DFT results

| Formula | System | Theory | Remark | C_Q(¹⁷O) [MHz] |
|---|---|---|---|---|
| non-crystalline InGaZnO4 | O atom (bonded to 2 Ga and 1 Zn; 2.45 Å from the defect) at an O vacancy holding one H (charge +1; as H on metal; the missing O was bonded to 2 Ga and 2 Zn; nearest metals Zn at 1.7 Å, Ga at 1.7 Å, Ga at 2.3 Å, Zn at 2.6 Å and Zn at 3.6 Å) | LAK on r2SCAN geometries | such values missed their lab check; a learned potential made the glass | 3.63 |